Simulation summary

Q: What does ωB97X-D3(BJ) give for the gas-phase TS for protolytic formation of SiHCl2N(CH3)2 from SiH2Cl2 and HN(CH3)2 with release of H2 (singlet reaction channel)?
A: The length of the Si-H bond being cleaved is 1.86 angstrom, the MBO(Si–H) for the breaking bond is 0.48, the length of the H-N bond being cleaved is 1.27 angstrom, the MBO(H–N) for the breaking bond is 0.40, the forming Si–N bond length is 1.83 angstrom and the MBO(Si···N) for the bond being formed is 0.80.

Task: estimate the ωB97X-D3(BJ) result for the transition structure for gas-phase silyl-group transfer between SiH2Cl2 and Si2H6 to form SiH3SiHCl2 and SiH4 (singlet reaction channel).
Answer: length of the Si-H bond being cleaved 1.61 angstrom, MBO(Si–H) for the breaking bond 0.49, length of the Si-Si bond being cleaved 2.55 angstrom, Mayer bond order of the breaking Si-Si bond 0.51, length of the forming Si–Si bond 2.60 angstrom and Mayer BO (Si-Si, forming) 0.48

Q: What does B3LYP-D4/C-PCM give for the second transition state in the aqueous cleavage of the Si-H bond of Si(SiH3)(NH2)(OH)-H (a cluster model of silicon with nitrogen) by HF2⁻ (3 further explicit waters, etchant at 1 mol/L, associative path; at this point: Si-O forms and H transfer)?
A: The length of the Si–H bond to the leaving group is 1.494 angstrom, the abs(ν_imag) is 89 cm-1, the forming Si–O bond distance is 2.450 angstrom and the forming bond–leaving group bond angle is 76 °.

Task: estimate the B3LYP-D4/C-PCM result for the second transition state in the aqueous cleavage of the Si-H bond of SiH(SiH3)2-H (a cluster model of silicon) by F⁻ (4 further explicit waters, etchant at 1 mol/L, associative path; at this point: Si-H breaks and H transfer).
Answer: length of the Si–H bond to the leaving group 2.104 angstrom and abs(ν_imag) 358 cm-1